With r²SCAN-D4//ωB97X-D3(BJ), we obtain for the gas-phase dissociative electron attachment e⁻ + SiMe3(SH) → SiMe2(SH) + CH3⁻ (remark: not checked against measurements) a 0 K thermochemical threshold energy of 3.67 eV. With CCSD(T)//ωB97X-D3(BJ), we obtain for the gas-phase dissociation CuCl(CNMe) → CuCl + CNMe (CNMe: methyl isocyanide) (remark: not checked against measurements) a BDE(0 K) of 2.44 eV. Calculations on a C atom (in C2H5; bonded to 3 H and C) of reacted ZnEt2 (split into C2H5Zn (on O) and C2H5 (on In)) on bare a-InGaZnO4 surface (coverage 0.86 per nm²) with r²SCAN+rVV10 (remark: one small patch, and a learned potential made the glass; other products may be lower) yield a shortest C-H bond distance of 1.09 angstrom, a largest bond length d(C–H) of 1.10 angstrom, an internuclear distance of the carbon-carbon bond of 1.53 angstrom and a height h above the top non-H atom of the adsorbate-free slab of 0.9 angstrom. Calculations on the reaction AlHCl2* → AlCl2* + H* on Al/Sc-terminated Al3Sc(111) with optB88-vdW//rev-vdW-DF2 (remark: the same calculation in rev-vdW-DF2 missed its lab check) yield a transition-state energy relative to the adsorbed reactant of 0.10 eV and an E_a,app (from the gas-phase reactant) of -1.63 eV.